Calculated properties

With SevenNet-l3i5+D3(BJ) (machine-learned potential), we obtain for Ga<sub>4</sub>SnSb<sub>2</sub>Se in I-42m a second-order elastic constant C<sub>44</sub> of 13.65 GPa, a Poisson's ratio (Hill) of 0.395, an isotropic aggregate V<sub>P</sub> of 3.725 km s⁻¹, a transverse sound velocity v<sub>t</sub> of the polycrystalline aggregate of 1.554 km s⁻¹ and a Debye temperature Θ<sub>D</sub> from the average sound velocity of 173.3 K.
Calculations on VInSbF<sub>6</sub> in P3 with DFT-LDA (remark: doubtful: it includes the strain energy of another functional's geometry) yield a formation enthalpy of -2.2 eV per atom.
With HSE06 hybrid DFT, we obtain for Co2Ge2STe3 in R3m (on the lattice of Sn2Ge2STe3) a net spin moment of 0.2 Bohr magnetons per atom.
With GGA-PBEsol, we obtain for Li<sub>2</sub>SiSe<sub>3</sub> in Cc a V/N of 22 Å^3/atom.